{"compound": "monoclinic BaSrTiSe4", "space_group": "P2_1/m, monoclinic", "method": "GW (G0W0@r2SCAN)", "calculated E_gap [eV]": 3.25}
{"compound": "monoclinic BeZn3At8", "space_group": "C2, monoclinic", "method": "r2SCAN+rVV10", "calculated E_gap [eV]": 2.54}
{"compound": "monoclinic HgAl2PbBr4", "space_group": "C2/m, monoclinic", "system": "using the HgTl2PbBr4 cell parameters", "method": "HISS+SOC", "remark": "doubtful", "calculated E_gap [eV]": 0.37}
{"compound": "CaMgS2", "space_group": "P4/mmm", "system": "+3.6% biaxial strain in the (001) plane", "method": "LC-ωPBE", "calculated E_gap [eV]": 7.95}
{"compound": "BaMgAl", "space_group": "I4/mmm", "system": "+1% uniaxial strain along [110]", "method": "GGA-PBEsol", "calculated E_gap [eV]": 0.00}
{"compound": "orthorhombic TaV2C", "space_group": "Cmcm, orthorhombic", "method": "PBEsol+DMFT", "calculated E_gap [eV]": 0.00}
{"compound": "orthorhombic Ga3AlP2Sb2", "space_group": "Amm2, orthorhombic", "system": "using the Ga3AlP2As2 cell parameters", "method": "TASK", "calculated E_gap [eV]": 1.11}
{"compound": "tetragonal SrAgGa3", "space_group": "I4mm, tetragonal", "method": "HSE", "calculated E_gap [eV]": 0.00}